Computed values

| Formula | Symmetry | System | Method | Remark | Result |
|---|---|---|---|---|---|
| In2Pt8As | P4/mmm | r²SCAN geometry | PBEsol | - | ⟨vF⟩ 3.97 ×10⁵ m/s |
| diamond cubic silicon | - | (S_Si–C_i) defect complex, charge +1, spin 1/2, about Cs symmetry, nucleus: Si with 4 Si at 2.34 to 2.36 Å, 3.37 Å from the atom with the most spin, mean of 2 alike | PBEsol on HSE06 geometries | another electronic state than HSE06's; the isotropic part lacks core polarization | Fermi-contact hyperfine coupling a for silicon-29 -5.55 MHz; ²⁹Si anisotropic hyperfine parameter b (with A∥ = a + 2b) -2.31 MHz |
| gaseous MoCl3(NEt2)⁻ | - | quartet, anion of: trichloro(diethylamido)molybdenum | PBE0-D3(BJ)//ωB97X-D3(BJ) | - | doublet–quartet electronic energy gap (ED − EQ) 0.54 eV |
| W(110)-(2×1) with 0.5 ML of O in threefold hollow sites | - | surface O atom (bonded to 3 W; level with the surface's top heavy atom; one of 8 alike) | r²SCAN+rVV10 | - | shortest O–W bond length 2.04 angstrom; d_max(O–W) 2.07 angstrom |
| amorphous InGaZnO4 quenched at 270 K/ps | - | H atom (neighbours Zn at 1.64 Å (which has 3 O), In at 2.06 Å (5 O); nearest O at 2.58 and 2.62 Å) at interstitial H (charge -1; as H on metal; nearest metals Zn at 1.6 Å, In at 2.1 Å, Ga at 2.3 Å, Ga at 2.9 Å and Ga at 3.0 Å) | HSE06 on r²SCAN geometries | such values missed their lab check, which had only other elements; a learned potential made the glass; usually not the lowest form at this charge | ²H quadrupolar coupling constant (C_Q) 0.061 MHz; electric field gradient asymmetry parameter 0.26 |
| gaseous diethyl sulfide (Et2S) | - | C atom (bonded to 3 H and C; one of 2 alike), isolated molecule | RPBE ΔSCF on r²SCAN+rVV10 geometries | - | C 1s CEBE (vs. vacuum, calibrated to one measured line) 290.63 eV; EB(C 1s) − EB(C 1s of C bonded to 4 H in gas-phase CH4) -0.21 eV |
| 2H-tungsten diselenide | - | (O_Se–Vac_W) defect complex, 2H polytype, at the measured lattice, charge 0, Cs symmetry, local vibrational mode: the highest of 4 | r2SCAN | the ground state's spin is unsure | harmonic ¹⁶O → ¹⁸O isotope shift for the defect O atom -32.1 cm⁻¹ |
| reactant complex of the gas-phase abstraction Ru(cymene)(tmm) + OH → Ru(cyclo[C(CH(CH2)(CH3))CHCHC(CH3)CHCH])(tmm) + H2O | - | doublet; cymene: p-cymene, tmm: trimethylenemethane | ωB97X-D3(BJ) | - | r_C–H (bond cleaved in the reaction) 1.10 angstrom; Mayer bond order of the C–H bond broken in the reaction 0.96; separation of the oxygen and hydrogen atoms between which the reaction forms a bond 2.84 angstrom; Mayer bond index of the O-H bond that the reaction creates 0.00 |
| CoSi (cobalt monosilicide) | P213 | Vac_Si defect | RPBE + defect scattering theory | not checked against measurements; only the initial slope, as a whole at.% may add far less; may not be converged with the cell's size; it's magnetic in only some functionals | residual resistivity per atomic percent in the dilute limit 2070 μΩ cm per at.% |
| WSi2 (tungsten disilicide) | - | surface step with line direction [1-11] on the (110) plane, C11b structure, unreconstructed, one layer high, from the vicinal (2 1 -1) surface with terraces 5.9 Å wide, lowest-energy edge termination in PBEsol at midway chemical potentials, whose least coordinated atom is Si with 5 neighbours, stoichiometric, for the W atom with 9 neighbours within 3.13 Å | PBEsol | - | outward displacement from the bulk position normal to the vicinal surface -0.03 angstrom; average change from bulk in the lengths of bonds to neighboring atoms -0.2 %; εd − EF (occupied states only) -2.67 eV |
| amorphous SiO2 with 4.1 OH/nm² | - | reaction [C2F3O2]* + HfCl4 → Cl* + [C2F3O2]HfCl3 at a full inhibitor layer of CF3COOH (bound by CF3COOH + OH* → C2O2F3* + H2O; 3.4 per nm²), less one molecule per cell,, slab cell with a surface area of 1.45 nm² | r²SCAN+rVV10 | one patch of a glass that a learned potential made; the slab has a lower form | Bader partial charge on the reacting Si atom in the transition-state structure 3.25 e; Bader partial charge on the reacting O atom in the transition-state structure -1.33 e; Bader partial charge on the reacting Hf atom in the transition-state structure 2.49 e; Bader partial charge on the reacting Cl atom in the transition-state structure -0.71 e |
| (0001)-oriented β-Si3N4 surface functionalized with chlorine at 6.0 atoms/nm² and NH at 6.0 groups/nm² | - | (dimethylamino)trimethylsilane adsorbed, slab cell with a surface area of 1.50 nm² | r²SCAN+rVV10 | - | change in surface dipole moment per simulation cell upon adsorption (positive when its positive end faces outward) 0.07 e Å; zero-point energy correction to the adsorption energy 0.01 eV; adsorption entropy ΔS_ads at 250 °C and 1 bar, harmonic approximation -159 J/(mol K) |
| initially bare InP(110), after adsorbing 10.9 H per nm² | - | 1.47 nm² cell | r²SCAN+rVV10 | a rebuilt layer, which a real surface needn't reach | mean net Bader charge before modification, lifted surface In atoms bonded to 2 added H atoms 0.87 e; mean Bader charge of lifted surface In bonded to 2 H from the added atoms, after modification 1.04 e; average length of the intact In–P back bonds before surface modification (lifted surface In bonded to 2 added H) 2.509 angstrom; average length of the intact In–P back bonds after surface modification (lifted surface In bonded to 2 added H) 2.631 angstrom |
| loss of a C atom from CH3C* to the Rh(111) surface, leaving CH3* + C* | - | - | r²SCAN+rVV10//rev-vdW-DF2 | the same calculation in rev-vdW-DF2 missed its lab check; the slab's lower magnetic state isn't used | intrinsic activation energy of the surface step, from the adsorbed reactant 1.66 eV |
| oxygen vacancy near the a-HfO2/a-InGaZnO4 interface | - | 2.6 Å into the amorphous InGaZnO4 from interface 2, total charge +1, reaction: H in the O vacancy → the vacancy + H on a nearby anion | HSE06 | one path at one site in one model; not checked against measurements | barrier for the forward reaction 1.65 eV; reverse barrier 1.54 eV; reaction energy, ΔE 0.11 eV |
| layered hexagonal Al0.67Sc0.33N doped with 12.5 cat% Gd, held flat | - | zero stress, one Al26Sc16Gd6N48 special quasirandom structure (SQS) | r²SCAN+rVV10 | - | V/N_cation 23.84 Å³; axial ratio 1.266 |